Task: estimate the B2GP-PLYP-D3(BJ)//ωB97X-D3(BJ) result for the reaction W(NH2)3(g) → W(NH2)2(g) + NH2(g) (remark: not checked against measurements; a ground state's spin is unsure).
Answer: bond dissociation energy (BDE) at 0 K 4.20 eV

Task: estimate the PBE0-D3(BJ)//ωB97X-D3(BJ) result for the gas-phase dissociation ZnCl2(AsH3) → ZnCl2 + AsH3 (remark: not checked against measurements).
Answer: bond dissociation energy (BDE) at 0 K 0.35 eV

Q: What does ωB97M-V//ωB97X-D3(BJ) give for the gas-phase dissociation GaMeEt → GaEt + CH3 (remark: not checked against measurements)?
A: The bond dissociation energy (BDE) at 0 K is 1.43 eV.

Q: What does PBE0-D3(BJ)//ωB97X-D3(BJ) give for the gas-phase dissociation MoO2Cl2(NMe3) → MoO2Cl(NMe3) + Cl (remark: not checked against measurements)?
A: The bond dissociation energy (BDE) at 0 K is 3.28 eV.